compound & symmetry & functional & K_0 [GPa] \\
\hline
rhombohedral MgHgSeTe & R3m, no. 160 & SevenNet-l3i5+D3(BJ) (machine-learned potential) & 42 \\
cubic Sc4MgCaSe8 & F-43m, no. 216 & PET-OMat-S (machine-learned potential) & 54 \\
Li2PdAl & F-43m & PBEsol & 74 \\
trigonal Mn2STe & P3m1, no. 156 & MACE-MPA-0 (machine-learned potential) & 33 \\